Calculated properties

- OH-terminated amorphous InGaZnO4 (6.9 OH nm⁻²), band of the O-H stretch of weakly hydrogen-bonded OH bonded to Ga and W (one mode per cell) at the reacting site after the step O-H* + WF6 → O-WF5* + HF, computational cell 1.2 nm² in area: rev-vdW-DF2 (remark: one small patch, and a learned potential made the glass; the product may have lower forms) mean length of the stretching bonds 0.982 Å
- adsorbed COOH on Mo(110) with preadsorbed N(CH3)2 at 4.5 per nm², slab area 1.12 × 10⁻¹⁴ cm² per cell: rev-vdW-DF2 (remark: the layer rearranges into a higher form than its reference, and a lower one may exist) net Bader charge on the adsorbate -0.96 e, work function change on adsorption 0.14 eV, highest harmonic wavenumber of the adsorbate 3576 cm-1
- As vacancy–H complex in the interface region of Al2O3 on the In-terminated (001) surface of InAs, 2.0 Å inside InAs from interface 1, the cation-terminated top InAs (001) surface capped by Al2O3: TASK (remark: one site in one model; one charge is only metastable; the passivant doesn't stay bonded at the defect; includes a wider rearrangement of the stack; its depth differs with its charge; the same calculation in HSE06 missed its lab check) transition level above valence band of InAs (-1/-2) -0.34 eV
- gas-phase protolysis SiH(N(CH3)2)3 + CH3SH → SiH(N(CH3)2)2(SCH3) + HN(CH3)2: ωB97X-D3(BJ) activation entropy at 298 K and 1 bar (from separated reactants, singlet path) -189.5 J/(mol K), zero-point contribution to the activation enthalpy (from separated reactants, singlet path) 13.2 kJ/mol
- bare monoclinic HfO2(-111), reaction MoCl5 → MoCl4* + Cl* (dissociative adsorption), slab model with a 1.31 nm² lateral cell: r²SCAN+rVV10 (remark: the product has a lower form) zero-point correction to the reaction energy (from the separated reactants to the product) 0.04 eV
- cubic yttrium(III) oxide in Ia-3, V_{Y}-Zr_{Y} complex, charge -1, spin 1/2, on the Y site with 6 O at a mean 2.28 Å and the Y site with 6 O at a mean 2.28 Å, about C1 symmetry, nucleus: Zr with 6 O at 1.98 to 2.28 Å, part of the defect, 5.71 Å from the atom with the most spin: DD-PBE0 on HSE06 geometries (remark: this charge is never the stable one) quadrupole coupling eQVzz/h of ⁹¹Zr -34.5 MHz, net spin on the atom (in its Voronoi cell) 0.000 electrons
- monoclinic zirconium oxide in P21/c, O_{i}, total spin moment of 0 μB in the +2 charge state and 1 μB in the +1 charge state: r2SCAN (remark: one charge is never the lowest (negative U); this method missed its lab check) transition level above valence band (+2/+1) 0.14 eV, transition level below conduction band (+2/+1) 4.01 eV
- reaction 3 Ni(s) + SiH(CH3)3(g) → Ni3Si(s) + 1/2 C(s) + 5/2 CH4(g): optB88-vdW//rev-vdW-DF2 (remark: not checked against measurements) electronic reaction energy -1.93 eV, reaction free energy with each gas at 1 bar (200 °C) -2.68 eV, reaction free energy with each gas at 1 bar (300 °C) -2.83 eV, reaction free energy with each gas at 1 bar (400 °C) -2.99 eV
- (0001) face of beta-Si3N4 carrying 6.0 NH2 sites and 6.0 NH sites per nm², band of the scissor of NH2 bonded to Si (one mode per cell) at the reacting site before the step N-H* + SiCl4 → N-SiCl3* + HCl, computational cell 1.5 nm² in area: r²SCAN+rVV10 (remark: such values missed their lab check in r2SCAN+rVV10) harmonic wavenumber 1528 cm-1, harmonic wavenumber with D in place of H 1146 cm-1
- ditantalum silicide in I4/mcm, unsupported (101) film with a thickness of 1.17 nm, made, 18 atomic planes, both surfaces ending in Ta 0.34 Å above the adjacent Si plane as cut: r2SCAN (remark: not checked against measurements) excess energy over the bulk crystal (0 K) 0.468 eV/atom, excess energy per nominal surface area (0 K) 2.74 J/m²
- Al(N(CH3)2)3 adsorbed on Al/Sc-terminated Al3Sc(111) precovered with 15.3 Al per nm², slab area 2.03 × 10⁻¹⁴ cm² per cell: rev-vdW-DF2 (remark: the surface itself rearranges) net Bader charge on the adsorbate -0.69 e, work function change on adsorption -0.59 eV, highest harmonic wavenumber of the adsorbate 3032 cm-1
- the reaction Al(Me-amd)I2* → Al(Me-amd)I* + I* on Al/Ir-terminated IrAl(110), Me-amd: N,N'-dimethylacetamidinate: r²SCAN+rVV10//rev-vdW-DF2 (remark: the same calculation in rev-vdW-DF2 missed its lab check; an adsorbate has partly split; the barrier may be too low, as DFT didn't follow the whole path) activation barrier from the adsorbed reactant 0.08 eV
- amorphous oxide with a metal composition of In:Ga:Zn = 2:1:3, O atom (bonded to 2 In and 2 Zn; 2.97 Å from the defect) at an O vacancy holding two H (charge +2; as one H on metal and a hydroxyl; the missing O was bonded to 3 In and 1 Zn; nearest metals In at 2.1 Å, In at 2.1 Å, Zn at 2.5 Å, In at 2.6 Å and Zn at 3.2 Å): LAK on r²SCAN geometries (remark: such values missed their lab check; a learned potential made the glass) quadrupole coupling C_Q of ¹⁷O -1.37 MHz
- proton dissociation step [Cr(H3SiO4)(H2O)5]^2+ <=> [Cr(H3SiO4)(OH)(H2O)4]^+ + H^+ in water, ligand, in any protonation state: silicate: ωB97M-V/SMD//B3LYP-D4 with no outer waters and a literature proton hydration energy (remark: this method missed its lab check; the method's mean absolute error on like measurements is 4.1 log units) pKa at 25 °C -2.0, standard Gibbs energy of reaction at 25 °C -11.3 kJ/mol
- Sr-doped polar orthorhombic Hf0.5Zr0.5O2 (Pca2₁) with Sr on 3.12% of cation sites and charge-compensating vacancies on 1.56% of O sites, (001) film, ε_xx = ε_yy = -3%, single SQS cell (Zr16Hf15SrO63), lowest unconstrained switching pathway found, 32 f.u. switched: HSE06 on r²SCAN+rVV10 geometries (remark: not checked against measurements; the path passes a structure below both polar states) switching barrier 27.0 meV per formula unit
- aluminium arsenide, Al_{As}, total spin moment of 1 μB in the -1 charge state and 0 μB in the -2 charge state: HISS (remark: such values missed their lab check) relaxation energy (charge -1, from the geometry of charge -2) 0.30 eV, Huang Rhys factor (charge -1, from the geometry of charge -2) 12, effective phonon energy (charge -1, along the -1/-2 configuration coordinate) 24 meV, relaxation energy (charge -2, from the geometry of charge -1) 0.32 eV, Huang Rhys factor (charge -2, from the geometry of charge -1) 11, effective phonon energy (charge -2, along the -1/-2 configuration coordinate) 27 meV
- otherwise clean adatom-terminated Ge(111)(2×2), reaction CH3* + H* → CH4(g) (recombinative desorption) at an adatom and the nearest rest atom (Ge-CH3 and Sn-H), slab model with a 1.66 nm² lateral cell: r²SCAN+rVV10 C-H distance at the transition state (a bond that the reaction forms) 1.64 Å, Ge-C distance at the transition state (a bond that the reaction breaks) 2.43 Å, Sn-H distance at the transition state (a bond that the reaction breaks) 1.92 Å, lower bound on the transition state's imaginary frequency 1179 cm-1
- P6_3mc InN with a substitutional Si_In concentration of 8.9×10²⁰ cm⁻³ (2.78% of In sites), without spin-orbit coupling, periodic arrangement of neutral dopant atoms, undoped bulk r2SCAN cell dimensions: LAK on r²SCAN geometries (remark: not checked against measurements) shift of the valence band edge on doping (aligned at the host's cores) -0.026 eV, spectral weight kept by the valence band edge 89 %, share of the valence band edge on Si 0.1 %, shift of the conduction band edge on doping (aligned at the host's cores) -0.056 eV, spectral weight kept by the conduction band edge 98 %, share of the conduction band edge on Si 0.9 %
- aluminium nitride, Zn_{Al}-O_{N} complex, charge +1, spin 1/2, about Cs symmetry, nucleus: Al with 4 N at 1.87 to 1.91 Å, 1.91 Å from the atom with the most spin: DD-PBE0 on HSE06 geometries (remark: the isotropic part lacks core polarization) isotropic ²⁷Al hyperfine coupling a -21.8 MHz, axial ²⁷Al hyperfine coupling b (A∥ = a + 2b) 1.43 MHz
- trivalent Si center back-bonded to two Si atoms and one O atom near the Si(001)/HfSiO4 interface, 0.7 Å into the Si from interface 1, the upper (001) face of Si against HfSiO4, total charge 0, reaction: Si• + HCl → Si-Cl + H: r2SCAN (remark: one path at one site in one model; not checked against measurements) reaction energy from separated reactants to separated products 0.59 eV
- orthorhombic Hf0.5Zr0.5O2 sandwiched between W(001) electrodes with 6.0 additional O atoms/nm², Hf atom (bonded to 6 O at 2.01 to 2.23 Å; 2.1 Å from the defect's centre; 3.1 Å into the orthorhombic Hf0.5Zr0.5O2 from the electrode's outer plane that the polarization points away from) at an O vacancy (1.4 Å outside the electrode's outer plane that the polarization points away from) in a stack: r²SCAN ΔSCF (remark: atoms' shifts narrowly missed their lab check; one small model of the interface; the stack has a lower, rebuilt form; atoms move off their sites; the defect has rebonded away from its first site; the oxide's binding energies are probably too high) difference of the Hf 4f binding energy from that of gaseous HfF4 (the solid's counted from the Fermi level, and the gas's from the vacuum level) -8.81 eV
- missing O atom with 2 F atoms added, near the boundary of amorphous HfO2 on amorphous SiO2, a-HfO2 side of interface 1, d = 2.0 Å: HSE06 (remark: one site in one model; the defect moves or rebonds away from this site; a lower structure may be missing; not checked against measurements) binding energy (positive if bound) relative to 2 separate atoms of interstitial F 4.7 Å into the amorphous HfO2 (Fermi level at the VBM of amorphous HfO2) 4.33 eV, binding energy (positive if bound) relative to 2 separate atoms of interstitial F 4.7 Å into the amorphous HfO2 (Fermi level at mid-gap of amorphous HfO2) 2.12 eV
- amorphous In2O3, In atom (bonded to 5 O at 2.06 to 2.30 Å), pristine structure from quench run 5: HSE06 on r²SCAN geometries (remark: such values missed their lab check, which had only other elements; a learned potential made the glass) quadrupole coupling C_Q of ¹¹⁵In 214 MHz
- bare Co(0001) surface, ordered monolayer of the carboxylic acid C11H5F17O2 (R-COOH → RCOO* + ½ H2, R = 1H,1H,2H,2H-perfluorodecyl): BEEF-vdW on rev-vdW-DF2 geometries (remark: not checked against measurements; a small difference, which magnifies errors) reaction energy per added molecule (on going from 2.72 to 3.17 per nm², negative if favourable) -2.1 eV, reaction energy per added molecule (on going from 3.17 to 3.81 per nm², negative if favourable) -1.3 eV
- CH3CH2I* → CH3CHI* + H* on Cp-precovered Ir(111) (1.9 Cp/nm²), slab area 1.61 × 10⁻¹⁴ cm² per cell: RPBE//rev-vdW-DF2 (remark: the layer has a lower arrangement that the search missed; the clean surface's cell may differ in width; further bonds break past the saddle) energy of the transition state less that on the clean surface, both relative to the gas 0.68 eV
- β-gallia, Zr_{Ga}-Zn_{Ga} complex, charge +1, spin 1/2, on the Ga site with 4 O at a mean 1.84 Å and the Ga site with 6 O at a mean 2.00 Å, about C1 symmetry, nucleus: Ga with 4 O at 1.83 to 1.87 Å, 3.19 Å from the atom with the most spin: r²SCAN on HSE06 geometries (remark: the isotropic part lacks core polarization; in a test radical the isotropic part was over 25% off the all-electron value) isotropic ⁶⁹Ga hyperfine coupling a -35.2 MHz, axial ⁶⁹Ga hyperfine coupling b (A∥ = a + 2b) 0.80 MHz
- OH-terminated GaN(0001) with H2O replacing OH on one in four of the top Ga atoms, surface O atom (bonded to H and Ga, and to Zn of the adsorbate; donating an H bond to O; level with the adsorbate-free surface's top heavy atom; one of 3 alike) beside the adsorbed product of the step O-H* + ZnEt2 → O-ZnEt* + C2H6, coverage 0.95 × 10¹⁴ cm⁻²: r²SCAN on r²SCAN+rVV10 geometries (remark: the slab has an unscreened polarization field; the surface is metastable, as it has a lower form; the product may have lower forms) Bader charge of O (ground state) -1.31 e, Bader charge of O (with the core hole, counting its charge) -0.83 e, range of the initial-state O 1s shifts over the like atoms (highest less lowest) 0.25 eV
- reaction of SiH3OCH3 with H2 to form SiH4 and CH3OH in the gas phase: transition-state theory with Eckart tunneling on CCSD(T)//ωB97X-D3(BJ) (remark: the same calculation in ωB97M-V missed its lab check on rates) log10 of the rate constant in cm³ molecule⁻¹ s⁻¹ (100 °C, high-pressure limit) -42.6, log10 of the rate constant in cm³ molecule⁻¹ s⁻¹ (200 °C, high-pressure limit) -36.2, log10 of the rate constant in cm³ molecule⁻¹ s⁻¹ (300 °C, high-pressure limit) -31.9, log10 of the rate constant in cm³ molecule⁻¹ s⁻¹ (400 °C, high-pressure limit) -28.9
- missing Si atom close to the Al2O3/Si(001) heterointerface, 4.6 Å into the Si from interface 2, the lower (001) face of Si against Al2O3, at a site bonded to 4 Si: HSE06 (remark: one site in one model; one charge is only metastable; this method missed its lab check; includes rebonding) vertical level above valence band of Si (charge +2 to +1) 0.02 eV, relaxation energy after the vertical transition (charge +2 to +1) 0.31 eV, mass-weighted displacement ΔQ between the charge states (+2/+1) 4.6 amu^½ Å
- (0001)-oriented α-quartz (SiO2) with 9.7 × 10¹⁴ geminal surface hydroxyls per cm², etch step (*O)SiF3 + HCl(g) + H2O(g) → *OH + H2O(g) + SiClF3(g) (HCl breaking the last Si-O back bond, with H2O as the proton's relay; once the site has reacted with 1 HF), simulation box with 1.44 nm² in-plane area: r²SCAN+rVV10 (remark: a proton is already shared or passed in the adsorbed state) zero-point correction to the activation barrier (from the adsorbed state) 0.02 eV, zero-point correction to the co-adsorption energy of both molecules before reaction 0.23 eV
- LaF3 (0001) surface, ligand transfer F* + AlCl(CH3)2 → Cl* + AlF(CH3)2, which hands Cl to a top La atom (originally bonded to 9 F; already with 1 Cl in place of as many F), periodic surface cell, 1.33 nm² in area: r²SCAN+rVV10 (remark: this method missed its lab check on barriers; a higher saddle may lie on the way; a lower path may exist; a more strongly bound state lies off this path; other bonds change too; the ligand ends on another atom; the products lie above the transition state; the saddle covers only part of the step; the saddle may be that of another motion) overall barrier (largest rise from any state to a later one, desorption included) 1.50 eV
- zincblende Zn0.67Mg0.33O with 4.17% of the anion sites occupied by Se, stress-free, Zn32Mg16O46Se2 SQS supercell, one configuration: HSE06 on r²SCAN+rVV10 geometries (remark: not checked against measurements) highest filled level relative to the wurtzite phase's (aligned at the anions) 0.03 eV, lowest empty level relative to the wurtzite phase's (aligned at the anions) -0.12 eV